{"formula": "Pd6Si6Sr", "sg": "Ibam, no. 72", "xc": "r2SCAN meta-GGA", "DOS at the Fermi level [per eV per atom]": 0.27}
{"formula": "Ba5Hg2O2Sb4", "sg": "C2/m, no. 12", "xc": "r²SCAN+rVV10", "Ba 5p orbital occupancy per atom": 5.9, "centroid of the occupied Ba 5p PDOS (E_F = 0) [eV]": -13.19, "Hg 5d orbital occupancy per atom": 9.9, "centroid of the occupied Hg 5d PDOS (E_F = 0) [eV]": -7.50, "Sb 5s orbital occupancy per atom": 1.8, "centroid of the occupied Sb 5s PDOS (E_F = 0) [eV]": -8.99}
{"formula": "CaCu3O4", "sg": "Pm-3n", "xc": "r2SCAN meta-GGA", "formation energy [eV per atom]": -1.40}
{"formula": "CsF6PbSc", "sg": "P312, no. 149", "xc": "r2SCAN meta-GGA", "formation energy [eV per atom]": -3.39}
{"formula": "AuIn3La", "sg": "I4mm, no. 107", "xc": "r2SCAN meta-GGA", "formation energy [eV per atom]": -0.62}
{"formula": "AlNi4Y", "sg": "Cmmm, no. 65", "xc": "r2SCAN meta-GGA", "mean Bader atomic volume of yttrium [Å3]": 14.3, "mean Bader atomic volume of nickel [Å3]": 15.4, "mean Bader atomic volume of aluminum [Å3]": 7.2}
{"formula": "Cu2Ge4Sr3", "sg": "C2/m, no. 12", "xc": "r2SCAN meta-GGA", "C46 [GPa]": -5.4}
{"formula": "sodium trichloromercurate (NaHgCl3)", "sg": "Pnma, no. 62", "xc": "r²SCAN+rVV10 shifted to the HSE06 gap", "long-wavelength limit of the optical refractive index n_∞": 1.80, "high-frequency relative permittivity": 3.25, "refractive index at a wavelength of 589 nm": 1.84, "zero-frequency electronic birefringence Δn(0)": 0.159, "refractive-index anisotropy at 589 nm": 0.175, "Abbe number (ν_d)": 27}
{"formula": "BiNpO4", "sg": "P4/mmm, no. 123", "xc": "r2SCAN meta-GGA", "net magnetic moment μ [Bohr magnetons per atom]": 0.33}
{"formula": "CoLa2Mg", "sg": "P4/mmm, no. 123", "xc": "r2SCAN meta-GGA", "lightness in the CIE L*a*b* color space": 80, "a* value": -1, "CIE b*": -3, "C*": 3}
{"formula": "Ba4OS3", "sg": "Pmm2, no. 25", "xc": "r²SCAN+rVV10", "Ba 5p orbital occupancy per atom": 6.0, "mean energy of the filled barium 5p states measured from the valence band edge [eV]": -11.52, "O 2p orbital occupancy per atom": 5.4, "mean energy of the filled oxygen 2p states measured from the valence band edge [eV]": -0.69, "S 3p orbital occupancy per atom": 5.5, "mean energy of the filled sulfur 3p states measured from the valence band edge [eV]": -0.88}
{"formula": "K3NO3", "sg": "I4cm, no. 108", "xc": "r2SCAN meta-GGA", "K 3p orbital occupancy per atom": 6.0, "mean energy of the filled potassium 3p states measured from the valence band edge [eV]": -13.86, "N 2p orbital occupancy per atom": 2.5, "mean energy of the filled nitrogen 2p states measured from the valence band edge [eV]": -8.45, "O 2p orbital occupancy per atom": 4.6, "mean energy of the filled oxygen 2p states measured from the valence band edge [eV]": -3.62}